Ca₂BiTaO₆ [#225] / DFT (PBEsol) / wavenumber of the lowest-lying optical phonon at the Brillouin zone centre (negative if imaginary): -248.3 1/cm
Fe₃CoMn₂ [#12] / DFT (PBEsol) (remark: doubtful) / wavenumber of the lowest-lying optical phonon at the Brillouin zone centre (negative if imaginary): 193.8 1/cm
AgAu₅Ga₂Bi₂ [#156] / PET-OMat-S (machine-learned potential) / wavenumber of the lowest-lying optical phonon at the Brillouin zone centre (negative if imaginary): 10.23 1/cm
W₂Ni₂AgAu [#74] / MACE-MPA-0 (machine-learned potential) / wavenumber of the lowest-lying optical phonon at the Brillouin zone centre (negative if imaginary): 33.02 1/cm
Ca5CrSe6 [C2/m] / MACE-MPA-0 (machine-learned potential) / wavenumber of the lowest-lying optical phonon at the Brillouin zone centre (negative if imaginary): 68.69 1/cm
Ru₇Si₂O₁₂ [#15] / MACE-MPA-0 (machine-learned potential) (remark: doubtful: it relaxed to a cell whose proportions differ from the given one's by over 8%) / wavenumber of the lowest-lying optical phonon at the Brillouin zone centre (negative if imaginary): -41.02 1/cm
BaSrPb [P4/nmm] / hybrid DFT (HSE06) / wavenumber of the lowest-lying optical phonon at the Brillouin zone centre (negative if imaginary): 31.95 1/cm
Ta₃Ru₃GeSi₂ [#189] / SevenNet-0 (machine-learned potential) / wavenumber of the lowest-lying optical phonon at the Brillouin zone centre (negative if imaginary): 32.28 1/cm
NbRu₈ [#139] / PET-MAD-S 1.6 (machine-learned potential) / wavenumber of the lowest-lying optical phonon at the Brillouin zone centre (negative if imaginary): 125.5 1/cm
Mg₃Zn₄S₅Se₂ [#160] / MACE-MPA-0 (machine-learned potential) / wavenumber of the lowest-lying optical phonon at the Brillouin zone centre (negative if imaginary): 29.09 1/cm
Pd₂CuGe [#225] / BEEF-vdW / wavenumber of the lowest-lying optical phonon at the Brillouin zone centre (negative if imaginary): 121.1 1/cm
K3Na2AuO2Te [P-4m2] / SevenNet-0 (machine-learned potential) / wavenumber of the lowest-lying optical phonon at the Brillouin zone centre (negative if imaginary): 39.31 1/cm
Cd₅BeS₃Te₃ [#8] / MACE-MPA-0 (machine-learned potential) / wavenumber of the lowest-lying optical phonon at the Brillouin zone centre (negative if imaginary): 27.72 1/cm
Mo₂Nb₂CN [#156] / MACE-MPA-0 (machine-learned potential) / wavenumber of the lowest-lying optical phonon at the Brillouin zone centre (negative if imaginary): 55.66 1/cm
V₃NiN [#221] / hybrid DFT (HSE06) / wavenumber of the lowest-lying optical phonon at the Brillouin zone centre (negative if imaginary): 145.1 1/cm
Zn8SeTe7 [Pmm2] / PET-OMat-S+D3(BJ) (machine-learned potential) / wavenumber of the lowest-lying optical phonon at the Brillouin zone centre (negative if imaginary): 28.15 1/cm
WAlSe4 [Cmmm] / BEEF-vdW / wavenumber of the lowest-lying optical phonon at the Brillouin zone centre (negative if imaginary): -99.46 1/cm
C₉H₈BrNO [#2], at p = 8 GPa / rVV10 / wavenumber of the lowest-lying optical phonon at the Brillouin zone centre (negative if imaginary): 81.22 1/cm
Ba3Zn4Ge2 [C2/m] / PET-MAD-S 1.6 (machine-learned potential) / wavenumber of the lowest-lying optical phonon at the Brillouin zone centre (negative if imaginary): 48.10 1/cm
NaCu₂LaSb₂ [#164] / PET-OMAD-S (machine-learned potential) / wavenumber of the lowest-lying optical phonon at the Brillouin zone centre (negative if imaginary): 41.73 1/cm
La₅Pb₂O₁₂ [#12] / SevenNet-0 (machine-learned potential) / wavenumber of the lowest-lying optical phonon at the Brillouin zone centre (negative if imaginary): 60.14 1/cm
Zr₅WZn₂ [#139] / PET-OMAD-S (machine-learned potential) / wavenumber of the lowest-lying optical phonon at the Brillouin zone centre (negative if imaginary): 77.43 1/cm
BaMgZn2 [R3m] / hybrid DFT (HSE06) / wavenumber of the lowest-lying optical phonon at the Brillouin zone centre (negative if imaginary): 59.60 1/cm
Zr4PdNi [I422] / hybrid DFT (HSE06) / wavenumber of the lowest-lying optical phonon at the Brillouin zone centre (negative if imaginary): 113.3 1/cm
TaTiMoPd [#99] / PET-OMat-S (machine-learned potential) / wavenumber of the lowest-lying optical phonon at the Brillouin zone centre (negative if imaginary): 105.7 1/cm
RbRhS₂ [#166] / DFT (r2SCAN) / wavenumber of the lowest-lying optical phonon at the Brillouin zone centre (negative if imaginary): 82.56 1/cm
EuPdRuGe₂ [#119] / MACE-MPA-0 (machine-learned potential) / wavenumber of the lowest-lying optical phonon at the Brillouin zone centre (negative if imaginary): 77.10 1/cm
Zr₆SiSb₂ [#189] / DFT (PBEsol) / wavenumber of the lowest-lying optical phonon at the Brillouin zone centre (negative if imaginary): 94.29 1/cm
SrGaSiH [#156] / PET-MAD-S 1.6+D3(BJ) (machine-learned potential) / wavenumber of the lowest-lying optical phonon at the Brillouin zone centre (negative if imaginary): 132.2 1/cm
TiFeNi₂ [#139] / DFT (PBEsol) / wavenumber of the lowest-lying optical phonon at the Brillouin zone centre (negative if imaginary): 201.5 1/cm
MnAuCu [#107] / DFT (PBEsol) / wavenumber of the lowest-lying optical phonon at the Brillouin zone centre (negative if imaginary): 155.7 1/cm
SrLiBi [#187] / hybrid DFT (HSE06) / wavenumber of the lowest-lying optical phonon at the Brillouin zone centre (negative if imaginary): 76.89 1/cm